DFT results

formula & space group & theory & remark & lowest Γ-point phonon frequency excluding acoustic modes (imaginary reported as negative) [cm-1] \\
\hline
Fe5RhCu2 & I4/mmm, tetragonal & MACE-MPA-0 (machine-learned potential) & - & 92.14 \\
MgTl2CdF6 & P4/mmm, tetragonal & PBEsol & - & -55.97 \\
LaAu4Pb3 & P4/mmm, tetragonal & PBEsol & - & -27.14 \\
Hf4CuNi3Ge8 & I-42m, tetragonal & PET-OMat-S (machine-learned potential) & - & 84.04 \\
PtCuPS2 & Cmc21, orthorhombic & PBEsol & - & 87.86 \\
MnCo2Ni & P4/mmm, tetragonal & LDA & not the ground state; doubtful & 181.4 \\
NaLiHgTe2 & I-4m2, tetragonal & LDA & - & 32.60 \\
FeNiHf2O6 & R3, rhombohedral & SevenNet-0 (machine-learned potential) & - & 98.66 \\